An O atom (bonded to 1 Ga and 2 Zn; to 1 Ga and 3 Zn without the defect; 3.55 Å from the defect) at interstitial H (charge -1; as a hydroxyl; nearest metals In at 2.3 Å, Ga at 2.5 Å, Ga at 2.6 Å, Ga at 2.7 Å and Zn at 3.0 Å) in amorphous In-Ga-Zn oxide (In:Ga:Zn = 2:3:1) was studied in r2SCAN meta-GGA (remark: not checked against measurements; a learned potential made the glass; metals trap two of the electrons, and in HSE06 such forms are almost never as stable as charge +1; includes a lasting rearrangement of the glass; without the cell's charged background, about 0.2 eV higher per unit of positive charge; with the core hole its sign may differ), where its initial-state O 1s binding-energy shift (relative to its element's mean in the defect-free film) equals -0.28 eV and its initial-state O 1s binding-energy shift (relative to the same atom without the defect) equals -0.71 eV.
An O atom (bonded to 4 In; 3.52 Å from the defect) at interstitial H (charge -1; as H on metal; nearest metals Zn at 1.8 Å, In at 1.9 Å, In at 2.9 Å, In at 3.3 Å and In at 3.4 Å) in amorphous In-Ga-Zn oxide (In:Ga:Zn = 10:1:1) was studied in r2SCAN meta-GGA (remark: not checked against measurements; a learned potential made the glass; the structure isn't a minimum in HSE06; usually not the lowest form at this charge; without the cell's charged background, about 0.2 eV higher per unit of positive charge; with the core hole its sign may differ), where its initial-state O 1s binding-energy shift (relative to its element's mean in the defect-free film) equals 0.25 eV and its initial-state O 1s binding-energy shift (relative to the same atom without the defect) equals 0.01 eV.
An O atom (bonded to 3 In and 1 Zn; 3.24 Å from the defect) at an O vacancy with one H 3.7 Å away (charge +1; as H on metal; the missing O was bonded to 3 In and 1 Zn; the metals nearest to the vacant site are Zn at 1.6 Å, In at 2.1 Å, In at 2.6 Å, Zn at 3.0 Å and In at 3.0 Å) in amorphous In-Ga-Zn oxide (In:Ga:Zn = 5:1:3) was studied in r2SCAN meta-GGA (remark: not checked against measurements; a learned potential made the glass; without the cell's charged background, about 0.2 eV higher per unit of positive charge; with the core hole its sign may differ), where its initial-state O 1s binding-energy shift (relative to its element's mean in the defect-free film) equals -0.20 eV and its initial-state O 1s binding-energy shift (relative to the same atom without the defect) equals -0.23 eV.
Within r2SCAN meta-GGA, an O atom (bonded to 1 In, 1 Ga and 1 Zn; 3.48 Å from the defect) at an O vacancy (charge 0; the missing O was bonded to 1 In, 1 Ga and 2 Zn; nearest metals Zn at 1.6 Å, Zn at 1.7 Å, In at 2.2 Å, Ga at 2.4 Å and Zn at 2.8 Å) in amorphous mixed oxide of indium, gallium and zinc in the atomic proportions 1:3:6 (remark: not checked against measurements; a learned potential made the glass; with the core hole its sign may differ) is found to have an initial-state O 1s binding-energy shift (relative to its element's mean in the defect-free film) of -0.34 eV and an initial-state O 1s binding-energy shift (relative to the same atom without the defect) of -0.20 eV.
Within r2SCAN meta-GGA, an O atom (bonded to 2 In and 1 Zn; 2.85 Å from the defect) at interstitial H (charge -1; as H on metal; nearest metals Zn at 1.6 Å, In at 2.0 Å, In at 3.3 Å, In at 3.3 Å and Zn at 3.4 Å) in amorphous mixed oxide of indium, gallium and zinc in the atomic proportions 5:1:6 (remark: not checked against measurements; a learned potential made the glass; usually not the lowest form at this charge; without the cell's charged background, about 0.2 eV higher per unit of positive charge; with the core hole its sign may differ) is found to have an initial-state O 1s binding-energy shift (relative to its element's mean in the defect-free film) of -0.55 eV and an initial-state O 1s binding-energy shift (relative to the same atom without the defect) of -0.13 eV.
An O atom (bonded to 4 In; to 3 In without the defect; 3.84 Å from the defect) at interstitial H (charge -1; as a hydroxyl; nearest metals Zn at 2.3 Å, In at 2.4 Å, In at 2.5 Å, In at 3.0 Å and In at 3.2 Å) in amorphous mixed oxide of indium, gallium and zinc in the atomic proportions 3:1:1 was studied in r2SCAN meta-GGA (remark: not checked against measurements; a learned potential made the glass; it may ionize in a larger cell; metals trap two of the electrons, and in HSE06 such forms are almost never as stable as charge +1; without the cell's charged background, about 0.2 eV higher per unit of positive charge; with the core hole its sign may differ), where its initial-state O 1s binding-energy shift (relative to its element's mean in the defect-free film) equals -0.01 eV and its initial-state O 1s binding-energy shift (relative to the same atom without the defect) equals -0.32 eV.
Within r2SCAN meta-GGA, an O atom (bonded to 1 In and 2 Ga; 2.55 Å from the defect) at an O vacancy with one H 3.5 Å away (charge -1; as H on metal; the missing O was bonded to 3 In and 1 Ga; the metals nearest to the vacant site are In at 1.6 Å, In at 1.8 Å, In at 2.2 Å, Zn at 3.5 Å and Ga at 3.6 Å) in amorphous InGaZnO$_4$ (a-InGaZnO$_4$) (remark: not checked against measurements; a learned potential made the glass; metals trap two of the electrons, and in HSE06 such forms are almost never as stable as charge +1; without the cell's charged background, about 0.2 eV higher per unit of positive charge; with the core hole its sign may differ) is found to have an initial-state O 1s binding-energy shift (relative to its element's mean in the defect-free film) of -0.16 eV and an initial-state O 1s binding-energy shift (relative to the same atom without the defect) of 0.15 eV.
Within r2SCAN meta-GGA, an O atom (neighbours Ga at 1.80 Å (which has 4 O), Ga at 1.93 Å (5 O), Ga at 1.93 Å (4 O); 3.21 Å from the defect) at interstitial H (charge -1; as H on metal; nearest metals Ga at 1.5 Å, Ga at 2.3 Å, Ga at 2.9 Å, Ga at 3.3 Å and In at 3.4 Å) in a-InGaO (In:Ga = 1:5) (remark: not checked against measurements; a learned potential made the glass; usually not the lowest form at this charge; without the cell's charged background, about 0.2 eV higher per unit of positive charge; with the core hole its sign may differ) is found to have an initial-state O 1s binding-energy shift (relative to its element's mean in the defect-free film) of 0.15 eV and an initial-state O 1s binding-energy shift (relative to the same atom without the defect) of -0.47 eV.